Computed values

## an N dangling bond (backed by two Si) near the interface of Si3N4 on the polar faces of GaN, 2.4 Å into the amorphous Si3N4 from interface 2, the N face, (000-1), of GaN against Si3N4, total charge +1, reaction: N-H + H on an anion → bare N + H2
r2SCAN results
remark: one path at one site in one model; a lower spin state wasn't relaxed; not checked against measurements
forward barrier: 3.77 eV
reverse barrier: 1.71 eV

## an isolated pair of neutral Cl and Rb atoms, lowest electronic state found, relative to the separate atoms
scalar-relativistic Hartree-Fock results
remark: not checked against measurements
interaction energy (1.1 Å apart): 90.49 eV
interaction energy (1.2 Å apart): 61.92 eV
interaction energy (1.3 Å apart): 43.36 eV
interaction energy (1.4 Å apart): 31.07 eV
interaction energy (1.5 Å apart): 22.48 eV
interaction energy (1.6 Å apart): 16.41 eV

## OH adsorbed on Mo(111)
rev-vdW-DF2 results
net Bader charge on the adsorbate: -0.63 e
work function change on adsorption (one adsorbate per 1.2 nm²): -0.14 eV
highest harmonic wavenumber of the adsorbate: 3618 cm-1

## O_i in a-In-Ga-O (In:Ga = 1:5), at a site where it rests at charge 0 as a peroxide ion, with O bonded to Ga at 1.88 Å, Ga at 1.96 Å, and O bonded to Ga at 1.87 Å
HSE06 results
remark: a learned potential made the glass; not checked against measurements, and a related check on crystals missed; one site in one model
transition level above valence band (0/-2): 1.59 eV

## nickel monoaluminide (Pm-3m, #221), isolated [100] nanowire with a diameter of 2.14 nm, made, 88 atoms per repeat, as Al44Ni44
r2SCAN results
remark: not checked against measurements
excess energy over the bulk crystal (0 K): 0.306 eV/atom
excess energy per nominal surface area (0 K): 2.24 J/m²

## zinc blende gallium phosphide, Si_i, in the lowest form on its migration path
r2SCAN results
remark: a rival form or path lies close; not checked against measurements
relaxation volume (charge 0): 24.5 Å³

## gaseous Nb(C8H9S)5 (C8H9S has SMILES Cc1cccc(C)c1[S-]), from the crystal with space group P-1, 2 formula units per primitive cell
rev-vdW-DF2 results
dipole moment: 1.35 D
mean Nb-S bond length: 2.400 Å

## otherwise H-covered 4H-SiC(0001), reaction SiH2(g) + CH3* → CH2(SiH3)* (insertion in a surface bond) at a surface Si atom, a neighbouring Si bears H, 0.98 nm² cell
r²SCAN+rVV10 results
remark: a structure isn't fully relaxed
zero-point correction to the transition-state energy (relative to the separated reactants): 0.02 eV
zero-point correction to the adsorption energy before reaction: 0.07 eV
zero-point correction to the reaction energy (from the separated reactants to the product): 0.11 eV

## otherwise adsorbate-free Si(001)-(2×1), reaction PH2* → PH* + H* (decomposition of an adsorbed fragment; the group's H moves to a surface Si atom that is two bonds from its site, and its P atom bonds to a surface Si atom that is two bonds from its site) at the two atoms of one dimer (Si-PH2 and Ge-H), 2.36 nm² cell
transition-state theory on HSE06-D3(BJ)//r²SCAN+rVV10 results
remark: r2SCAN+rVV10 missed its lab check on barriers; a bare dimer is flat rather than buckled in some state; a spin crossing wasn't calculated; its electronic state is in doubt
log10 of the rate constant of crossing the barrier in s⁻¹ (400 °C): 4.6
log10 of the rate constant of crossing the barrier in s⁻¹ (600 °C): 6.5
log10 of the rate constant of crossing the barrier in s⁻¹ (800 °C): 7.6
log10 of the rate constant of crossing the barrier in s⁻¹ (1000 °C): 8.5

## non-crystalline InGaZnO4 formed by cooling at 270 kelvin per picosecond, O atom (bonded to 1 In and 2 Ga; 2.70 Å from the defect) at an O vacancy (charge +2; the missing O was bonded to 3 In and 1 Ga; nearest metals In at 2.0 Å, In at 2.2 Å, Ga at 2.8 Å, In at 2.8 Å and In at 3.5 Å)
r2SCAN results
remark: not checked against measurements; a learned potential made the glass; the structure isn't a minimum in HSE06; includes a lasting rearrangement of the glass; without the cell's charged background, about 0.2 eV higher per unit of positive charge; with the core hole its sign may differ
initial-state O 1s binding-energy shift (relative to its element's mean in the defect-free film): 0.42 eV
initial-state O 1s binding-energy shift (relative to the same atom without the defect): 0.27 eV

## amorphous InGaO_x (In/Ga = 1/2), O atom (bonded to 2 In and 2 Ga; 3.04 Å from the defect) at interstitial H (charge +1; as a hydroxyl; nearest metals Ga at 2.3 Å, In at 2.5 Å, Ga at 2.7 Å, Ga at 2.8 Å and In at 3.1 Å)
r2SCAN results
remark: such values missed their lab check; a learned potential made the glass; the sign means little, as η is near 1
quadrupole coupling C_Q of ¹⁷O: 1.29 MHz
field-gradient asymmetry η: 0.91

## dissociative ionization of gaseous MoCl5(SH) into MoCl4(SH) + Cl⁺ + 2 e⁻ by electron impact
ωB97M-V//ωB97X-D3(BJ) results
remark: not checked against measurements
thermochemical threshold energy at 0 K: 13.78 eV